Calculated properties

- hexagonal CaAgP(0001) grown on hexagonal MoTe2(0001): r2SCAN+rVV10 work of separation 0.495 J/m², shortest distance across 3.19 Å, interface dipole -1.68 eV
- hexagonal Re(0001) grown on cubic CdS(110), coincidence cell 3: r2SCAN+rVV10 (remark: this method failed a lab check: work of separation) work of separation 2.08 J/m²